When Sn3Ge5Se7Te in Pm is calculated with TASK, the hole eff. mass (directional harmonic avg.) is 0.369 m₀.
We ran vdW-DF2 on ScGaAlN3 in Cc and found that its V/N is 13 A^3/atom.
We ran LDA (VWN) on tetragonal Y₂GaN₃ in I4/mmm and found that its hole eff. mass (directional harmonic avg.) is 0.358 m₀.
We ran PET-OMat-S (machine-learned potential) on monoclinic Sn₃Ge₄Se₇ in C2/m and found that its incompressibility is 43 GPa.